Calculated properties

## CaCuF4 (Pnc2)
r2SCAN+U results
mean Bader basin volume (Ca): 11.4 Å³
mean Bader basin volume (Cu): 9.4 Å³
mean Bader basin volume (F): 13.5 Å³

## C15H8F5NO3 (P21)
r2SCAN+rVV10 shifted to the HSE06 gap results
refractive index at 589 nm (nearly perpendicular to the bc plane): 1.56
refractive index at 589 nm (along b): 1.77
refractive index at 589 nm (at 6° from c): 1.94

## Ba3P3N7 (P2/c)
r²SCAN results
energy of formation: -1.1 eV per atom

## Ti2Co2CuAl5 (P4/mbm)
r²SCAN results
quadrupole coupling size (Co): 31.2 MHz
highest NQR line (Co): 6.46 MHz
field gradient Vzz (Cu): -0.52 ×10²¹ V/m²
field gradient's asymmetry (Cu): 0.00
quadrupole coupling size (Cu): 2.75 MHz
highest NQR line (Cu): 1.37 MHz

## ZnAlVO4 (Imma)
r2SCAN+U results
bulk over shear modulus: 2.26
longitudinal sound speed: 8.01 km/s
transverse sound speed: 4.22 km/s
mean sound speed: 4.72 km/s
Debye temperature: 651 K
minimum lattice thermal conductivity: 2.0 W/(m K)

## NaDyO2 (I41/amd)
r²SCAN results
volume: 13 Å³ per atom

## La9InGe3S21 (R3)
r2SCAN shifted to the HSE06 gap results
onset of direct absorption at 1 per μm: 3.15 eV
calculated onset above band gap: 0.28 eV
onset of direct absorption at 10 per μm: 3.58 eV
direct absorption at 589 nm: 0.00 per μm
efficiency of an ideal solar cell 0.5 μm thick by direct absorption: 3.0 %

## Ni2Fe3V(PO4)6 (R3)
HSE06 results
calculated least direct gap: 2.58 eV

## CsSmMgCl6 (P312)
r2SCAN+rVV10 results
hole mass (in the ab plane): 4.4 m_e

## PdF2-type CoF2
r2SCAN+U shifted to the HSE06 gap results
onset of direct absorption at 10 per μm: 6.15 eV
direct absorption at 589 nm: 0.00 per μm
efficiency of an ideal solar cell 0.5 μm thick by direct absorption: 0.0 %

## Na3Ag5Cl8 (R-3m)
r²SCAN results
mean Bader charge (Na): 0.88 e
mean Bader charge (Ag): 0.62 e
mean Bader charge (Cl): -0.72 e

## SrScIn2 (P4/mmm)
r²SCAN results
width of hyperbolic range: 0.00 eV
mean interband ε2 from 800 to 2500 nm: 26